First-principles data

DFT-r2SCAN run on Fe₃Ni₂₀B₆ (space group Fm-3m), (111) slab (remark: on (111), O next to Fe and Ni, H to Ni) finished: r2SCAN dissociative adsorption energy of H₂O (adjacent fragments) = -1.09 eV
r²SCAN+U run on AuWSbO₆ (space group P4₂/mnm) finished: formation enthalpy = -1.54 eV atom⁻¹
DFT-r2SCAN run on LaNiZn (space group C2/m), (100) slab, treated as non-magnetic finished: surface formation energy = 0.74 J/m²
DFT-r2SCAN run on Dy9Y6H4O15F11 (space group Cm) finished: formation enthalpy = -3.77 eV atom⁻¹
HSEsol run on Mg₄Be₃ZnH₁₆ (space group Pm) finished: calculated energy band gap = 4.68 eV
the study of a defect (r²SCAN+rVV10, against HSE06's band edges, with one trapped carrier's self-interaction removed) run on LiAl7As6S2 (space group Pbam), Ge on As's site finished: formation energy of the defect with the Fermi level at mid-gap, under growth conditions that favour it = 0.29 eV
a fit to the RPA's screening (on r²SCAN's bands) run on Na₂HfGeO₅ (space group Cmc2₁) finished: inverse screening length = 1.34 Å⁻¹
DFT-r2SCAN run on PaTa (space group P4/nmm) finished: mass density = 16.24 g/cm³, decomposition energy (negative if stable) = 100 meV/atom, E_coh per atom = 7.07 eV atom⁻¹, Fermi-level density of states = 1.26 per eV per atom
DFT-r2SCAN run on BaPt₂Sn (space group P6₃/mmc) finished: mass density = 10.36 g/cm³, decomposition energy (negative if stable) = 69 meV/atom, E_coh per atom = 4.96 eV atom⁻¹, Fermi-level density of states = 0.47 per eV per atom
DFT-r2SCAN run on Sc₄ZrNb₃Al₆ (space group P6mm) finished: mass density = 4.54 g/cm³, decomposition energy (negative if stable) = -3 meV/atom, E_coh per atom = 4.91 eV atom⁻¹, Fermi-level density of states = 0.58 per eV per atom
DFT-r2SCAN run on chalcopyrite CaGeN₂ finished: calculated energy band gap = 3.34 eV
DFT-r2SCAN run on CaNb₂Se₄ (space group Pbcn) finished: net magnetization = 0.00 μB per atom
DFT-r2SCAN run on WRe₃C₂ (space group P-6m2), (20-21) slab finished: surface formation energy = 3.73 J/m²
DFT-r2SCAN run on WIr₃ (space group Pmmn), H interstitial (Hᵢ) finished: binding energy (BE) of one additional H atom = -0.93 eV, partial atomic volume of a single added H atom = 2.7 Å3, M_tot(host cell + one H atom) − M_tot(host cell) = 0.00 μ_B
HSE06, as a correction to r²SCAN+rVV10 run on Hg₂(SH)SCl (space group P2₁/m), (001) slab finished: ionization energy of the lowest-energy surface (HSE06) = 6.02 eV, HSE06 electron affinity = 4.36 eV
DFT-r2SCAN run on Ba2Nb7O10 (space group I4/mmm) finished: mean atomic volume = 13.9 Å³ per atom
DFT-r2SCAN run on Mn₃Os₄Si (space group Im-3m), (321) slab finished: surface formation energy = 2.95 J/m²
r²SCAN+rVV10 run on Ta₄₃Se₇S₁₀ (space group C2/m) finished: mass density = 13.60 g/cm³, decomposition energy (negative if stable) = 38 meV/atom, E_coh per atom = 7.33 eV atom⁻¹, Fermi-level density of states = 0.49 per eV per atom
DFT-r2SCAN run on Y₂ThO₄ClF (space group P-3m1), (0001) slab finished: surface formation energy = 0.05 J/m²
DFT-HSE06 run on CaSe (space group P63/mmc) finished: calculated min. direct gap = 3.49 eV, calculated E_gap with SO coupling = 2.72 eV [experiment: CaSe (NaCl structure, Fm-3m): smallest direct gap 4.9 eV (2 K, at X); CaSe (phase not stated): band gap 3.85 eV (2 K, indirect, X-Γ)]
r²SCAN+U+rVV10 run on CuCrO4 (space group P-1) finished: incompressibility = 33 GPa
DFT-r2SCAN run on BeMoN2 (space group P63mc), elements: metals finished: minimum site-exchange energy of two unlike atoms = 6.02 eV
DFT-r2SCAN run on CuAlSn₂As₄ (space group I-42m), (112) slab finished: surface formation energy = 0.78 J/m²
r²SCAN+rVV10 run on Ga(NH₃)(NH₂)F₂ (space group Aem2) finished: net magnetization = 0.00 μB per atom
DFT-r2SCAN run on Zr₄Zn₅Al₉ (space group Cmmm) finished: formation enthalpy = -0.41 eV atom⁻¹
DFT-r2SCAN run on Mn2FeGaAl2 (space group Amm2) finished: net magnetization = 0.00 μB per atom
DFT-r2SCAN run on FePt2Cu (space group P4/mmm) finished: mass density = 15.47 g/cm³, decomposition energy (negative if stable) = 22 meV/atom, E_coh per atom = 5.27 eV atom⁻¹, Fermi-level density of states = 0.29 per eV per atom [experiment: density 14.9 g/cm³ (tulameenite)]
r²SCAN+rVV10 run on ZrGe₈Si₃Se₂₄ (space group C2) finished: G-modulus = 13 GPa, Young's modulus = 32 GPa
r²SCAN+rVV10 run on Al₃BN₄ (space group Cm), (11-1) slab finished: surface formation energy = 2.12 J/m²
DFT-r2SCAN run on CsY₁₈Au₃₈ (space group P4/mmm) finished: calculated energy band gap = 0.00 eV
the study of a defect in HSE06 (on r²SCAN's structures) run on alpha-lithium metaaluminate (space group R-3m), F replacing O (F_O) finished: HSE06 donor transition level of the dopant below the conduction-band minimum = 1.65 eV, HSE06 acceptor ionisation energy of the defect, measured from the top of the valence band = 6.77 eV, distance of the deepest charge transition level from the closer band edge, calculated with HSE06 = 1.65 eV
r²SCAN+rVV10 run on BaLa₂CdSe₅ (space group I4/mcm), (112) slab finished: IP = 5.52 eV